First-principles data

Q: What does r2SCAN give for Ti4Mo2In3C3 (space group No. 15)?
A: The ħω_p is 2.48 eV, the r.m.s. Fermi speed is 2.89 ×10⁵ m/s, the ρλ is 24.9 ×10⁻¹⁶ Ω m², the lowest plasma frequency ωp is 1.66 eV, the Drude plasma energy (maximum over directions) is 2.81 eV and the ρλ along the most favorable axis is 20.1 ×10⁻¹⁶ Ω m².

Task: estimate the r2SCAN result for Ag4ZrF10 (space group No. 87).
Answer: C16 11.1 GPa

Task: estimate the r2SCAN result for Ta3Mn4Al (space group No. 123).
Answer: volume-normalised absorption cross-section of a small spherical particle in water over 400–700 nm 10 μm²/μm³ and volume-normalised absorption cross-section of a small spherical particle in water over 700–1350 nm 3.7 μm²/μm³

Q: What does r²SCAN+rVV10 give for K2Nb3Br9 (space group No. 12) (remark: elastically unstable)?
A: The theoretical density is 4.42 g/cm³.

Task: estimate the r2SCAN result for Ta2V3Fe (space group No. 166) (remark: metallic, and in good metals electrons carry most of the heat).
Answer: Pugh's ratio B/G 2.23, P-wave velocity VP 5.51 km s⁻¹, shear-wave speed cs 2.92 km s⁻¹, mean sound speed 3.26 km s⁻¹, Debye temp. 399 K and κL,min 1.1 W/m-K

Q: What does r²SCAN+U give for NaMn2AcF8 (space group No. 82)?
A: The formation energy per atom is -3.44 eV atom⁻¹.

Q: What does r2SCAN give for BaSr2LaIr (space group No. 123)?
A: The formation energy per atom is -0.24 eV atom⁻¹.

Task: estimate the r2SCAN result for CuMg30MnO32 (space group No. 123).
Answer: mean Cu spin magnetic moment including the spin polarization it induces 0.72 μ_B and mean Mn spin magnetic moment including the spin polarization it induces 4.71 μ_B

Q: What does r²SCAN+rVV10 give for Y4MgSe7 (space group No. 8)?
A: The average partial charge on yttrium by Bader partitioning is 1.97 e, the average partial charge on magnesium by Bader partitioning is 1.69 e and the average partial charge on selenium by Bader partitioning is -1.36 e.

Task: estimate the r²SCAN+rVV10 result for C18H22CuN4O6 (space group No. 2).
Answer: average partial charge on nitrogen by Bader partitioning -1.35 e, average partial charge on hydrogen by Bader partitioning 0.12 e, average partial charge on copper by Bader partitioning 1.14 e, average partial charge on carbon by Bader partitioning 0.51 e and average partial charge on oxygen by Bader partitioning -1.25 e

Task: estimate the r2SCAN result for Ti3Nb2MoB4 (space group No. 38).
Answer: free-carrier plasma energy without interband screening 3.90 eV, lowest bare plasma energy over all polarisations 3.38 eV, lowest plasmon frequency 21.75 eV, total solar absorptance of an opaque surface 44 %, luminous transmittance T_lum for a 10 nm thin film 19 % and hyperbolic bandwidth 0.00 eV

Q: What does r²SCAN+rVV10 give for Ca6SiBi2 (space group P-62m)?
A: The V/N is 30.7 Å³ per atom.

Task: estimate the r²SCAN+U result for MgNi2O4 (space group Pbcm).
Answer: average partial charge on magnesium by Bader partitioning 1.77 e, average partial charge on nickel by Bader partitioning 1.45 e and average partial charge on oxygen by Bader partitioning -1.17 e

Q: What does r²SCAN+rVV10 give for Bi3SbTe6 (space group No. 11)?
A: The mh at 4° to [100] is 0.43 m0, the b-axis hole mass mh,b is 1.2 m0 and the mh* (4° from c*) is 1.9 m0.

Task: estimate the r²SCAN+rVV10 result for CsSrPS4 (space group P21/m).
Answer: average partial charge on cesium by Bader partitioning 0.84 e, average partial charge on strontium by Bader partitioning 1.56 e, average partial charge on phosphorus by Bader partitioning 1.62 e and average partial charge on sulfur by Bader partitioning -1.00 e

Task: estimate the r2SCAN result for PaPu4O10 (space group No. 87).
Answer: net magnetic moment μ 1.13 μ_B/atom